When the etch step (*O)2SiF2 + HF(g) + HF(g) → (*O)SiF3 + *OH + HF(g) (HF breaking the Si-O back bond, with a second HF as the proton's relay; once the site has reacted with 1 HF) on amorphous SiO<sub>2</sub> surface with an OH density of 4.1 nm⁻² (Si site, starting bonds (Å): F 1.57, F 1.58, O 1.59, O 1.61, cell 1.45 nm²) is calculated with r2SCAN+rVV10 (remark: one patch of a glass that a learned potential made; one site of one small amorphous model; the surface is metastable, as it has a lower form), the Bader charge of the reacting Si atom at the transition state is 3.38 e and the Bader charge of the reacting O atom at the transition state is -1.60 e.

We ran r2SCAN+rVV10 on the reaction [C2H3O2]* + Mo(NMe2)4 → NMe2* + [C2H3O2]Mo(NMe2)3 (Mo(NMe2)4 = tetrakis(dimethylamido)molybdenum) at a full inhibitor layer of acetic acid (bound by AcOH + NH2* → C2H3O2* + NH3; 4.3 per nm²), less one molecule per cell, on amorphous Si<sub>3</sub>N<sub>4</sub> film surface with NH<sub>2</sub> and NH site densities of 4.3 and 4.3 nm⁻², respectively (simulation cell cross-section 1.16 nm²) (remark: an unconfirmed saddle; one patch of a glass that a learned potential made; the slab has a lower form) and found that its Bader charge of the reacting Si atom at the transition state is 3.17 e, its Bader charge of the reacting O atom at the transition state is -1.45 e, its Bader charge of the reacting Mo atom at the transition state is 1.97 e and its Bader charge of the reacting N atom at the transition state is -1.16 e.

We ran r2SCAN+rVV10 on the reaction H(g) + Cl* → HCl(g) (abstraction by a radical) at a surface Si atom on otherwise H-covered 4H-SiC(11-20) (a neighbouring C bears H, 1.07 nm² cell) and found that its Bader charge of the reacting Si atom at the transition state is 2.57 e, its Bader charge of the reacting Cl atom at the transition state is -0.53 e and its Bader charge of the reacting H atom at the transition state is 0.08 e.

When the reaction SiH2(NEt2)2 → SiH(NEt2)2* + H* (SiH2(NEt2)2 = bis(diethylamino)silane) at a full inhibitor layer of (dimethylamino)trimethylsilane (bound by SiMe3(NMe2) → SiC5H14N* + ½ H2; 2.0 per nm²) on clean Mo(110) surface (simulation cell cross-section 1.54 nm²) is calculated with r2SCAN+rVV10 (remark: the inhibitors move aside, over an unknown barrier), the Bader charge of the reacting Si atom at the transition state is 1.83 e and the Bader charge of the reacting H atom at the transition state is -0.38 e.

When the reaction O-[C3H9Si]* + MoO2Cl2 → O-MoOCl2(O[C3H9Si])* at a full inhibitor layer of (dimethylamino)trimethylsilane (bound by SiMe3(NMe2) + H* → SiC3H9* + C2H7N; 2.7 per nm²), less one molecule per cell, on amorphous WO3 with 4.1 OH per nm² (a model of tungsten's native oxide) (1.46 nm² cell) is calculated with r2SCAN+rVV10 (remark: one patch of a glass that a learned potential made), the Bader charge of the reacting Si atom at the transition state is 3.01 e and the Bader charge of the reacting Mo atom at the transition state is 2.57 e.